Calculated properties

An O atom (bonded to 1 In and 2 Ga; 2.42 Å from the defect) at interstitial H (charge -1; as H on metal; nearest metals Zn at 1.7 Å, Ga at 2.0 Å, In at 2.2 Å, In at 2.3 Å and Zn at 2.9 Å) in amorphous In-Ga-Zn-O (In:Ga:Zn = 2:3:1) was studied in HSE06 on r2SCAN geometries (remark: such values missed their lab check; a learned potential made the glass; usually not the lowest form at this charge), where its NQCC C_Q for ¹⁷O equals 4.82 MHz.
An O atom (bonded to 1 Ga and 3 Zn; 3.24 Å from the defect) at an O vacancy holding two H (charge 0; as two H on metals; the missing O was bonded to 2 Ga and 1 Zn; nearest metals Ga at 1.8 Å, Ga at 1.9 Å, Zn at 2.4 Å, Zn at 2.6 Å and Ga at 3.4 Å) in gallium zinc oxide (amorphous, 1 Ga per 1 Zn) was studied in HSE06 on r2SCAN geometries (remark: such values missed their lab check; a learned potential made the glass; includes a lasting rearrangement of the glass), where its NQCC C_Q for ¹⁷O equals 1.70 MHz.
Within HSE06 on r2SCAN geometries, an O atom (neighbours Ga at 1.80 Å (which has 4 O), Ga at 1.90 Å (4 O), In at 2.20 Å (5 O); 2.41 Å from the defect) at interstitial H (charge -1; as H on metal; nearest metals Ga at 1.7 Å, In at 1.9 Å, In at 2.4 Å, Ga at 2.9 Å and Ga at 3.4 Å) in indium gallium oxide (amorphous, 1 In per 2 Ga) (remark: such values missed their lab check; a learned potential made the glass; usually not the lowest form at this charge) is found to have a NQCC C_Q for ¹⁷O of 3.49 MHz and an EFG asymmetry parameter η of 0.73.
Within r2SCAN, an O atom (bonded to 1 Ga and 2 Zn; 2.91 Å from the defect) at an O vacancy with one H 2.9 Å away (charge -1; as H on metal; the missing O was bonded to 4 Zn; the metals nearest to the vacant site are Zn at 1.1 Å, Zn at 1.6 Å, Zn at 2.2 Å, Zn at 3.2 Å and Zn at 3.3 Å) in amorphous In-Ga-Zn-O (In:Ga:Zn = 1:1:4) (remark: such values missed their lab check; a learned potential made the glass; metals trap two of the electrons, and in HSE06 such forms are almost never as stable as charge +1; includes a lasting rearrangement of the glass) is found to have a NQCC C_Q for ¹⁷O of -4.77 MHz and an EFG asymmetry parameter η of 0.34.
Within LAK on r2SCAN geometries, an O atom (bonded to 3 Ga; 3.74 Å from the defect) at an O vacancy (charge +2; the missing O was bonded to 3 Ga; nearest metals Ga at 1.9 Å, Ga at 2.2 Å, Ga at 2.3 Å, Ga at 3.0 Å and Ga at 3.5 Å) in amorphous Ga-Zn oxide (Ga:Zn = 5:1) (remark: such values missed their lab check; a learned potential made the glass) is found to have a NQCC C_Q for ¹⁷O of 3.37 MHz.
Within LAK on r2SCAN geometries, an O atom (bonded to 2 Ga and 1 Zn at 1.86 to 2.06 Å) in gallium zinc oxide (amorphous, 1 Ga per 5 Zn) (pristine, quenched model 4) (remark: such values missed their lab check; a learned potential made the glass) is found to have a NQCC C_Q for ¹⁷O of 4.11 MHz.
An O atom (bonded to 2 Ga and 1 Zn; 2.83 Å from the defect) at interstitial H (charge -1; as H on metal; nearest metals Ga at 1.7 Å, Ga at 1.8 Å, Zn at 2.7 Å, Zn at 3.0 Å and Ga at 3.1 Å) in gallium zinc oxide (amorphous, 2 Ga per 1 Zn) was studied in r2SCAN (remark: such values missed their lab check; a learned potential made the glass; usually not the lowest form at this charge), where its NQCC C_Q for ¹⁷O equals 5.42 MHz and its EFG asymmetry parameter η equals 0.84.
An O atom (bonded to 3 Ga at 1.83 to 2.01 Å) (the 3rd highest in coupling of 5 such) in amorphous Ga2O3 (defect-free, quenched sample 6) was studied in r2SCAN with semicore states (remark: such values missed their lab check; a learned potential made the glass), where its NQCC C_Q for ¹⁷O equals 5.73 MHz.
An O atom (bonded to 1 In and 2 Ga; 3.09 Å from the defect) at an O vacancy (charge 0; the missing O was bonded to 1 In, 1 Ga and 1 Zn; nearest metals Zn at 1.6 Å, Ga at 1.6 Å, In at 2.2 Å, Ga at 3.2 Å and Ga at 3.7 Å) in amorphous In-Ga-Zn-O (In:Ga:Zn = 3:2:1) was studied in LAK on r2SCAN geometries (remark: such values missed their lab check; a learned potential made the glass), where its NQCC C_Q for ¹⁷O equals 4.59 MHz.
Within r2SCAN, an O atom (bonded to 3 In and 1 Ga; to 2 In and 1 Ga without the defect; 3.66 Å from the defect) at two interstitial H from a split H2 (charge 0; as one H on metal and a hydroxyl; the metals nearest to either H are Zn at 1.6 Å, Zn at 1.9 Å, Ga at 2.3 Å, Zn at 2.5 Å and In at 2.7 Å) in amorphous In-Ga-Zn-O (In:Ga:Zn = 3:1:2) (remark: such values missed their lab check; a learned potential made the glass; includes a lasting rearrangement of the glass; the sign means little, as η is near 1) is found to have a NQCC C_Q for ¹⁷O of -2.58 MHz and an EFG asymmetry parameter η of 0.96.
An O atom (bonded to 1 In, 1 Ga and 1 Zn; to 1 In, 1 Ga and 2 Zn without the defect; 3.56 Å from the defect) at an O vacancy (charge +2; the missing O was bonded to 1 Ga and 3 Zn; nearest metals Zn at 2.1 Å, Zn at 2.3 Å, Ga at 2.9 Å, Zn at 2.9 Å and Zn at 3.4 Å) in amorphous In-Ga-Zn-O (In:Ga:Zn = 1:1:2) was studied in LAK on r2SCAN geometries (remark: such values missed their lab check; a learned potential made the glass), where its NQCC C_Q for ¹⁷O equals 5.73 MHz.
An O atom (bonded to 1 In and 3 Zn at 2.00 to 2.17 Å) in indium zinc oxide (amorphous, 1 In per 2 Zn) (pristine, quenched model 4) was studied in LAK on r2SCAN geometries (remark: such values missed their lab check; a learned potential made the glass; the sign means little, as η is near 1), where its NQCC C_Q for ¹⁷O equals -2.19 MHz.